Calculated properties

At the r2SCAN+rVV10//rev-vdW-DF2 level, HCOOH* → COOH* + H* on Mo(321) already carrying 10.8 × 10¹⁴ F adatoms/cm² (1.11 nm² cell) (remark: the same calculation in rev-vdW-DF2 missed its lab check on clean surfaces' barriers; the layer rearranges into a higher form than its reference, and a lower one may exist) shows a reverse activation energy relative to the separately adsorbed products of 0.68 eV.
According to HSE06 on r2SCAN geometries, an O atom (bonded to 3 Ga; to 2 Ga without the defect; 2.56 Å from the defect) at an O vacancy with one H 2.1 Å away (charge -1; as H on metal; the missing O was bonded to 3 Ga; the metals nearest to the vacant site are Ga at 1.5 Å, Ga at 1.6 Å, Ga at 2.1 Å, Ga at 3.2 Å and Zn at 3.3 Å) in amorphous gallium zinc oxide with an atomic Ga:Zn ratio of 5:1 (remark: such values missed their lab check; a learned potential made the glass; metals trap two of the electrons) has a ¹⁷O NMR quadrupolar coupling parameter C_Q of 5.26 MHz.
At the transition-state theory with Eckart tunneling on ωB97M-V//ωB97X-D3(BJ) level, the gas-phase protolysis W((CH3)3CN)2(N(CH3)2)2 + HCOOH → W((CH3)3CN)2(N(CH3)2)(HCOO) + HN(CH3)2 (remark: this method missed its lab check on rates; a lower saddle may exist; overstated, as the saddle lies below the reactants) shows a log10 of the reaction efficiency k/k_coll at 100 °C in the high-pressure limit of -2.1, a log10 of the reaction efficiency k/k_coll at 200 °C in the high-pressure limit of -3.0, a log10 of the reaction efficiency k/k_coll at 300 °C in the high-pressure limit of -3.6 and a log10 of the reaction efficiency k/k_coll at 400 °C in the high-pressure limit of -4.0.
According to B2GP-PLYP-D3(BJ)//ωB97X-D3(BJ), the gas-phase dissociative ionization e⁻ + ZrCl3(dmae) → ZrCl3⁺ + dmae + 2 e⁻ (dmae: 2-dimethylaminoethoxo) (remark: not checked against measurements) has a thermochemical threshold Eth(0 K) of 13.70 eV.
At the DD-RSH-CAM level, platinum at an interstitial site in cubic BAs shows a distance between Pt and its nearest neighbor B in the +1 charge state of 2.01 Å and a distance between Pt and its nearest neighbor B in the 0 charge state of 2.05 Å.
According to HISS, a Si dangling bond bonded to two Si atoms and one Ge atom near the SiO2/strained Si0.75Ge0.25(110) interface, Si0.75Ge0.25 at the in-plane lattice constant of Si (0.8 Å into the Si0.75Ge0.25 from interface 2, total charge 0, reaction: Si• + HF → Si-F + H) (remark: one path at one site in one model; the released atom ends up bonded, not free; not checked against measurements) has a ΔEIS vs. DB⁰ + HF(g) of 0.07 eV, a relative energy of the transition state (zero: separated neutral dangling bond and HF gas molecule) of 1.64 eV and a final-state energy relative to the isolated neutral dangling bond and gas-phase HF of 0.24 eV.
According to DD-r2SCAN, a tantalum-on-gallium substitution in CuAu-type InGaAs2 (an ordered alloy, in its lowest form at each charge) (remark: not checked against measurements) has a minimum principal component of the elastic dipole tensor, charge state +1, Fermi level at the valence band maximum (positive for expansion) of 0.2 eV, a P2 (principal elastic dipole components ordered P1 ≤ P2 ≤ P3, positive = expansive), q = +1, EF = E_VBM of 4.9 eV and a maximum eigenvalue of the elastic dipole tensor Pij for q = +1 and EF = E_VBM (positive = expansive) of 4.9 eV.
According to DFT-HSE06, Hf on Al's site next to a vacancy of N in wurtzite AlN (P63mc) (charge 0, spin 1, about Cs symmetry, nucleus: Al with 3 N at 1.89 to 1.92 Å, 2.84 Å from the atom with the most spin) (remark: the isotropic part lacks core polarization) has a smallest-magnitude principal value of the ²⁷Al hyperfine tensor of 72.3 MHz, an intermediate-magnitude principal value of the ²⁷Al hyperfine tensor of 75.9 MHz and a largest-magnitude principal component of A(²⁷Al) of 98.4 MHz.
According to DD-PBE0 on HSE06 geometries, a complex of a zirconium-on-yttrium substitution and a calcium-on-yttrium substitution in bixbyite Y2O3 (charge -1, spin 1/2, on the Y site with 6 O at a mean 2.28 Å and the Y site with 6 O at a mean 2.28 Å, about C1 symmetry, nucleus: O with 1 Zr at 2.15 Å and 3 Y at 2.24 to 2.34 Å, 2.15 Å from the atom with the most spin) has an isotropic hyperfine parameter a for ¹⁷O of -13.8 MHz, an axial component of the ¹⁷O hyperfine tensor, (A∥ − A_iso)/2 of -5.22 MHz, a ¹⁷O NQCC of -1.00 MHz and a net spin within the atom's Voronoi cell of 0.081 electrons.
According to DFT-HSE06, a gold-on-gallium substitution in β-Ga2O3 (C2/m, #12) (charge +1, spin 1/2, on the Ga site with 6 O at a mean 2.00 Å, about C1 symmetry, nucleus: O with 3 Ga at 1.87 to 2.05 Å and 1 Au at 2.25 Å, 2.25 Å from the atom with the most spin) has an isotropic hyperfine parameter a for ¹⁷O of -76.0 MHz, an axial component of the ¹⁷O hyperfine tensor, (A∥ − A_iso)/2 of -32.3 MHz, a ¹⁷O NQCC of -1.98 MHz, an asymmetry parameter of the electric-field-gradient (EFG) tensor of 0.70, a net spin within the atom's Voronoi cell of 0.190 electrons and a spin-up minus spin-down s occupation in the atom's PAW sphere of 0.010 electrons.
According to PBE0-D3(BJ)/SMD//B3LYP-D4, F⁻-mediated splitting of TaO(OH)2-OTaO(OH)2 (Ta2O5 model cluster) at its Ta–O bond under aqueous conditions (no further explicit waters, etchant at 1 mol/L, a path on which the metal first binds the new group) (remark: this method missed its lab check; the change with temperature is unreliable; the metal has fewer neighbors than in many solids, so may react far more easily than its film; the metal may hold too few waters; with so few waters the barrier may be far off; ωB97M-V's barriers on metals are below measured ones; forms with a further bridge, which can be much lower, were left out) has a per-bond log10 TST rate (rate in s⁻¹) for 1 M etchant at T = 80 °C of 2.0.
According to DFT-PBEsol, Mn-doped layered hexagonal ZnO (16.7% of cation sites, layers held flat) (stress-free, one quasi-random Zn40Mn8O48 cell) (remark: the same calculation in HSE06 missed its lab check; a structure has almost no gap, so the k-mesh may be too coarse) has a calculated band gap (counting any defect levels) of 0.0 eV.
According to DFT-r2SCAN, Sc migration by the vacancy mechanism in OsAl (Pm-3m) (starting from Sc on Os's site and a vacancy of Os, whose lowest pair has Sc moved to Al's site) (remark: this method missed its lab check; an upper bound) has a Q at fixed vacancy concentration of 2.65 eV.
At the r2SCAN+rVV10//rev-vdW-DF2 level, CH3O adsorbed on the (0001) surface of Ru precovered with 1.9 chd per nm² (1.59 nm² cell, chd: 1,3-cyclohexadiene) (remark: the same calculation in rev-vdW-DF2 missed its lab check on clean surfaces) shows a formation energy relative to CH4(g), H2O(g) and H2(g) of 0.49 eV.
At the ωB97M-V/C-PCM//B3LYP-D4 level, F⁻-mediated splitting of Hf(OH)3-OHf(OH)3 (HfO2 model cluster) at its Hf–O bond under aqueous conditions (6 further explicit waters, etchant at 1 mol/L, a path on which the metal first binds the new group) (remark: this method missed its lab check; the metal has fewer neighbors than in many solids, so may react far more easily than its film; the metal may hold too few waters; ωB97M-V's barriers on metals are below measured ones; forms with a further bridge, which can be much lower, were left out) shows a Gibbs free energy barrier at 25 °C (largest rise from the reactants or any preceding minimum) of 47.1 kJ/mol and a per-bond log10 TST rate (rate in s⁻¹) for 1 M etchant at T = 25 °C of 4.5.
At the ωB97M-V//ωB97X-D3(BJ) level, the gas-phase dissociative ionization e⁻ + NbF5(NCMe) → NbF4(NCMe) + F⁺ + 2 e⁻ (NCMe: acetonitrile) (remark: not checked against measurements) shows a thermochemical threshold Eth(0 K) of 22.67 eV.
According to HISS, a cobalt-on-silicon substitution in sinoite (Si2N2O) (net spin 5 μB at charge 0 and 4 μB at charge -1) (remark: such values missed their lab check) has a relaxation energy in charge state 0, from the equilibrium geometry of charge state -1 of 0.84 eV, a Huang–Rhys factor in charge state 0, starting from the geometry of charge state -1 of 12, an effective phonon frequency ħΩ for charge state 0 in the 0/-1 configuration coordinate diagram of 57 meV, a relaxation energy in charge state -1, from the equilibrium geometry of charge state 0 of 0.97 eV, a Huang–Rhys factor in charge state -1, starting from the geometry of charge state 0 of 13 and an effective phonon frequency ħΩ for charge state -1 in the 0/-1 configuration coordinate diagram of 63 meV.
At the ωB97M-V/SMD//B3LYP-D4 level, the second transition state in the aqueous oxidation of the Ge-Sn bond of Ge(OH)3-SnH3 (a cluster model of GeSn) by peracetic acid (3 further explicit waters, etchant at 1 mol/L, multistep oxidation; at this point: Sn-O forms, Ge-Sn breaks, O-O breaks and 2 H transfers) shows a Ge-Sn Wiberg bond order (bond to the leaving group) of 0.66, an IAO charge on the central Ge atom of 1.32 e and an IAO-derived partial atomic charge on the Sn being displaced of 0.63 e.
According to LAK with a full core hole on r2SCAN geometries, an O atom (of a hydroxyl; neighbours Zn at 1.92 Å (which has 4 O), Zn at 2.02 Å (4 O), In at 2.34 Å (6 O); H at 1.031 Å; 1.03 Å from the defect) at interstitial H (charge +1; as a hydroxyl; nearest metals Zn at 2.3 Å, Zn at 2.4 Å, Zn at 2.5 Å, In at 2.6 Å and Zn at 2.7 Å) in amorphous In-Zn oxide (In:Zn = 1:2) (remark: such values missed their lab check; a learned potential made the glass; includes a lasting rearrangement of the glass) has a change in oxygen K-edge X-ray absorption onset energy from that of the same atom without the defect of 1.67 eV and a defect-induced shift of the same atom's O K-edge absorption centroid of 1.21 eV.
According to HSE06 on r2SCAN geometries, substitutional Cu on the Ga site at the Ga-core vacancy-type Frank partial in GaAs (F-43m, #216) (Burgers vector 1/3⟨111⟩, line along ⟨110⟩, fault plane (111), lowest core structure found, one defect per 16.0 Å of line) (remark: the same calculation in r2SCAN missed its lab check in Si) has an Eb to the dislocation (Eb > 0 attractive), EF at midgap, q_core = 0, q_bulk = -2 of 1.01 eV, a defect–dislocation binding energy for q = 0, positive for attraction of 1.77 eV and a defect–dislocation binding energy for q = -2, positive for attraction of 0.69 eV.
At the DFT-PBEsol level, the ledge along [1-10] on the (110)-oriented surface of Rh (Fm-3m, #225) (unreconstructed, one layer high, from the vicinal (7 7 -1) surface with terraces 13.2 Å wide, mean over the Rh atoms with 7 neighbours within 3.20 Å) shows an outward relaxation perpendicular to the vicinal surface relative to the bulk-terminated position of -0.12 Å, a mean signed deviation of bond lengths from their bulk values of -2.1 % and a centroid of the occupied d-projected DOS with respect to EF of -2.37 eV.
According to PBE0-D3(BJ)//ωB97X-D3(BJ), the gas-phase dissociative electron attachment e⁻ + Co(CO)2(NO)(SMe2) → Co(CO)2(SMe2) + NO⁻ (remark: not checked against measurements) has a thermochemical threshold Eth(0 K) of 1.68 eV.
According to DFT-r2SCAN, a complex of a vacancy on the oxygen sublattice and an yttrium-on-aluminum substitution in α-Al2O3 (net spin 1 μB at charge -1 and 0 μB at charge -2) (remark: the spin is unsure; a lower electronic state was found; such values missed their lab check) has a relaxation energy in charge state -1, from the equilibrium geometry of charge state -2 of 1.18 eV, a Huang–Rhys factor in charge state -1, starting from the geometry of charge state -2 of 19, an effective phonon frequency ħΩ for charge state -1 in the -1/-2 configuration coordinate diagram of 52 meV, a relaxation energy in charge state -2, from the equilibrium geometry of charge state -1 of 1.10 eV, a Huang–Rhys factor in charge state -2, starting from the geometry of charge state -1 of 17 and an effective phonon frequency ħΩ for charge state -2 in the -1/-2 configuration coordinate diagram of 52 meV.
According to HSE06 on r2SCAN geometries, B interstitial at the 90° Shockley partial dislocation in C (Fd-3m, #227) (Burgers vector 1/6⟨112⟩, line along ⟨110⟩, glide plane (111), core structure: glide set, with the double-period reconstruction, one defect per 10.1 Å of line) (remark: the same calculation in r2SCAN missed its lab check in Si) has an Eb to the dislocation (Eb > 0 attractive), EF at midgap, q_core = 0, q_bulk = -1 of 7.16 eV, a defect–dislocation binding energy for q = +1, positive for attraction of 7.25 eV and a defect–dislocation binding energy for q = 0, positive for attraction of 7.30 eV.
According to harmonic transition-state theory on RPBE//rev-vdW-DF2, the reaction ScCp3* → ScCp2* + (Cp)* on Al/Sc-terminated Al3Sc(111) precovered with 10.3 Sc per nm² (2.03 nm² cell) (remark: an adsorbed state may be short-lived; it may split as it lands; the program warned about an electronic state; only an estimate, as no saddle converged; may be too fast, as any rise to the separated fragments isn't counted) has a log10(kf/s⁻¹) at 200 °C of 12.9, a log10(kf/s⁻¹) at 300 °C of 13.0 and a log10(kf/s⁻¹) at 400 °C of 13.1.
At the r2SCAN+rVV10 on rev-vdW-DF2 geometries level, an ordered monolayer of the sulfonic acid C18H38O3S (R-SO3H → RSO3* + ½ H2, R = octadecyl) on clean platinum (111) surface (5 molecules per nm², 1 per cell) (remark: this kind of calculation missed its lab check; such changes were mostly too negative; includes a rearrangement of the surface) shows a work-function modification Δϕ due to the coating of -2.37 eV.
According to PBEsol ΔSCF on r2SCAN+rVV10 geometries, a C atom (in CHO; bonded to H and O, and to N of the surface) of reacted HCOOH (split into OH (on Si) and CHO (on N and Si)) on bare (0001) β-Si3N4 (coverage 0.67 per nm²) (remark: its lab check passed, but had no case like this; the surface is metastable, as it has a lower form; other products may be lower; less sure, as electrons probably drifted into a level that the hole pulls down) has a C 1s BE (vs. E_vac of the adsorbate-free surface, one-point calibration to experiment) of 293.42 eV.
According to RPBE on r2SCAN geometries, Be migration by the interstitial mechanism in WSi2 (I4/mmm) (remark: not checked against measurements) has an energy barrier for migration parallel to [001] of 2.63 eV and an upper bound on the 3D migration barrier of 3.01 eV.
According to DFT-r2SCAN, an O atom (bonded to 2 Ga and 1 Zn; 3.60 Å from the defect) at an O vacancy (charge +2; the missing O was bonded to 2 Ga and 1 Zn; nearest metals Zn at 2.2 Å, Ga at 2.9 Å, Ga at 3.4 Å, Ga at 3.4 Å and Zn at 3.4 Å) in amorphous gallium zinc oxide with an atomic Ga:Zn ratio of 2:1 (remark: not checked against measurements; a learned potential made the glass; includes a lasting rearrangement of the glass; without the cell's charged background, about 0.2 eV higher per unit of positive charge; with the core hole its sign may differ) has an initial-state chemical shift of the O 1s binding energy from its mean in the defect-free film of 0.16 eV and an initial-state chemical shift of the O 1s XPS binding energy from the same atom's defect-free value of -0.19 eV.
At the DD-PBE0 on HSE06 geometries level, a complex of a vacancy on the zinc sublattice and a silver-on-zinc substitution in B4 ZnO (charge 0, spin 1/2, about Cs symmetry, nucleus: Ag with 4 O at 1.89 to 2.29 Å, part of the defect, 4.58 Å from the atom with the most spin) (remark: transition-metal guests' couplings missed their lab check) shows an isotropic hyperfine coupling constant of ¹⁰⁷Ag of -0.25 MHz and a ¹⁰⁷Ag dipolar hyperfine coupling T (A∥ = a_iso + 2T) of -0.03 MHz.
At the binary-encounter-Bethe (BEB) theory on Hartree-Fock orbitals with an ωB97M-V threshold level, gaseous Si(NCO)2 (name: bis(isocyanato)silicon) (remark: this method missed its lab check) shows a maximum total electron-impact ionization cross section of 10.6 Å².
At the PBEsol with a finer k-mesh on r2SCAN+rVV10 geometries level, an MFM capacitor at V = 0 (film: Pca21 Hf0.5Zr0.5O2 (001), both electrodes: Mo (110)) (8 cation planes thick, ordered alloy, bcc Mo strained to fit the film, abrupt single-domain model, polarization counted from cubic fluorite, polarized from bottom to top, with one added O atom between cation planes 5 and 6 from the bottom, one per 79 Å², neutral cell) (remark: not checked against measurements; the added atom left the layer that it was put in; the defect may be spread over several sites; includes a change in the film far from the defect) shows an uncorrected formation energy of the extra O referenced to O2 at 0 K of -3.61 eV.